{"formula": "GeSiW", "sg": "P3212, #153", "xc": "r2SCAN", "average volume per atom [A^3/atom]": 14}
{"formula": "BaSrTe2", "sg": "P4/mmm", "case": "at 2 GPa", "xc": "PET-OMAD-S (machine-learned potential)", "average volume per atom [A^3/atom]": 37}